Computed values

corundum (aluminium oxide), (H_i + Hf_Al) complex, charge +1, spin 1/2, about C1 symmetry, nucleus: Al with 6 O at 1.84 to 2.01 Å, 3.49 Å from the atom with the most spin by DFT-HSE06 (remark: this charge is never the stable one) => ²⁷Al quadrupolar coupling constant 2.94 MHz, asymmetry parameter of the electric-field-gradient (EFG) tensor 0.37, atomic spin population (Voronoi partitioning) 0.003 electrons, PAW-sphere s spin population of the atom 0.001 electrons, l = 1 component of the spin population in the atom's PAW sphere 0.001 electrons, integrated d spin density inside the atomic PAW sphere 0.001 electrons
aluminium nitride, (Va_Al + Ge_Al) complex, charge +1, spin 3/2, about Cs symmetry, nucleus: Al with 4 N at 1.87 to 1.88 Å, 1.88 Å from the atom with the most spin, mean of 2 alike by PBEsol on HSE06 geometries (remark: the sign means little, as η is near 1) => ²⁷Al quadrupolar coupling constant -2.80 MHz